Simulation summary

Calculations on orthorhombic NbMoW2Se8 (niobium molybdenum tungsten selenide) (Pmm2, No. 25) with PET-OMAD-S (machine-learned potential) (remark: doubtful: it includes the strain energy of another functional's geometry) yield a formation energy referenced to the Pmm2 phases of NbMo3Se8 and NbW3Se8 of -0.834 meV/atom.